Crystal; Case; Theory; Remark; Result
wurtzite ZnO with Li on 16.7% of the cation sites and B on 16.7% of the cation sites; stress-free, one quasi-random Zn32Li8B8O48 cell, single domain; HSE06 hybrid DFT; not checked against measurements; "e33 1.05 C/m²; e31 -0.40 C/m²; e15 -0.30 C/m²; e31,f -0.88 C/m²"
InP (F-43m) with Bi on 3.12% of the P sites (6.1×10²⁰ cm⁻³); periodic array of neutral dopants, at the undoped r2SCAN+rVV10 lattice; r2SCAN meta-GGA; not checked against measurements; "mean lattice strain Δa/a on cell relaxation 0.414 %; relative change in lattice parameter per unit dopant concentration 6.76 Å^3; computed lattice-strain contribution to the doping-induced band gap change -0.073 eV"